Calculated properties

Calculations on a tungsten-for-vanadium substitution (site 2 of 4) in C₈HfTa₃V₄ [Pm, #6] (site fraction 1/8) with r²SCAN+SOC yield an electronic density of states near the Fermi level (within about 0.4 eV) of 0.402 states/eV per atom.
Calculations on a neutral strontium vacancy defect (14-fold site) in Ag₂Sr₃ [R3̄, #148] (supercell size: 30 atoms) with HSE06 yield an electronic density of states near the Fermi level (within about 0.4 eV) of 0.595 states/eV per atom.
With rVV10, we obtain for AgCa₂Ge₄Pt₃ [P4̄m2, #115] an electronic density of states near the Fermi level (within about 0.4 eV) of 0.456 states/eV per atom.
Calculations on N₇Nb₃Ti₄ [C2/m, #12] with PBEsol yield an electronic density of states near the Fermi level (within about 0.4 eV) of 0.401 states/eV per atom.